Simulation summary

Q: What does HSE06 + SOC give for MgBa2AsP (space group Cmc2_1, #36)?
A: The 900 K intrinsic carrier concentration is 4.3e+15 cm^-3.

Q: What does r2SCAN + SOC give for holes in Al2GaCu3Se6 (space group C2, #5) (remark: The undoped crystal's own electrons and holes change the coefficient by 10 μV/K or more up to 10¹⁸ per cm³ at 900 K, and the second set's often at heavier doping and lower temperature too. Those values hang on the gap, and on giving electrons and holes the same relaxation time. r2SCAN usually makes a gap too narrow. HSE06 gives these bands a gap of 1.87 eV)?
A: The absolute Seebeck coefficient S(T = 900 K) at doping level N = 1e+18 cm⁻³ is 707 uV/K, the absolute Seebeck coefficient S(T = 900 K) at doping level N = 1e+19 cm⁻³ is 532 uV/K, the absolute Seebeck coefficient S(T = 900 K) at doping level N = 1e+20 cm⁻³ is 338 uV/K and the absolute Seebeck coefficient S(T = 900 K) at doping level N = 1e+21 cm⁻³ is 164 uV/K.

Task: estimate the r2SCAN + SOC result for body-centered tetragonal niobium dioxide (space group I4_1/a, #88) (remark: The undoped crystal's own electrons and holes change the coefficient by 10 μV/K or more up to 10¹⁹ per cm³ at 600 K and up to 10²⁰ at 900 K, and the second set's often at heavier doping and lower temperature too. Those values, of which some even have their sign reversed, hang on the gap, and on giving electrons and holes the same relaxation time. r2SCAN usually makes a gap too narrow. HSE06 gives these bands a gap of 1.49 eV; The holes are so heavy that they may hop rather than move in bands, which the calculation assumes).
Answer: intrinsic thermopower at 600 K -313 uV/K and intrinsic thermopower at 900 K -212 uV/K

Task: estimate the r2SCAN result for Bi4CaO9 (space group P2/c, #13) (calculated at 300 K).
Answer: κ_lat 1.6 W/m·K, κL (isotopically pure) 1.6 W/m·K, lattice thermal conductivity of a polycrystal with 100 nm grains 1.3 W/m·K, thermal diffusivity due to phonons 0.66 mm²/s, isochoric volumetric heat capacity 2.34 MJ/(m³ K) and specific-heat-weighted anharmonic phonon linewidth in percent of frequency 4.3